We ran r2SCAN+rVV10 on vacancy-compensated Ca-doped Pca2₁ HfO₂, Ca on 3.12% of cation sites and vacancies on 1.56% of O sites ((001) film at +3% biaxial strain, one quasi-random Hf31CaO63 cell, single domain, axis 1 the long one and 3 along the polarization as counted from fluorite) (remark: not checked against measurements) and found that its C11 is 139 GPa, its C22 is 341 GPa, its C33 is 333 GPa, its C23 is 92 GPa, its C13 is 32 GPa and its C12 is 19 GPa.

When an O atom (bonded to 2 In and 1 Zn at 2.00 to 2.05 Å) in amorphous 1:1:2 indium-gallium-zinc oxide (defect-free, quenched sample 5) is calculated with r2SCAN with semicore states (remark: such values missed their lab check; a learned potential made the glass; the sign means little, as η is near 1), the nuclear quadrupole coupling constant C_Q of ¹⁷O is 2.61 MHz.

When CO* on W(110) is calculated with detailed balance with unit sticking on rev-vdW-DF2 (remark: this method missed its lab check on binding energies), the log10 of the desorption rate constant in s⁻¹ at 200 °C is -5.1, the log10 of the desorption rate constant in s⁻¹ at 300 °C is -1.4 and the log10 of the desorption rate constant in s⁻¹ at 400 °C is 1.2.

When an ordered monolayer of the alcohol C8H18O (R-OH → RO* + ½ H2, R = octyl) on (0001) face of bare cobalt (5.44 molecules per nm², 2 per cell) is calculated with rev-vdW-DF2 (remark: not checked against measurements), the reaction energy per molecule relative to the uncoated surface and gas-phase molecules (negative = favorable) is -1.22 eV, the energy change per unit area on reaction of the gas with the uncoated surface (negative if energy is released) is -6.6 eV/nm² and the work function of the surface without the monolayer is 5.23 eV.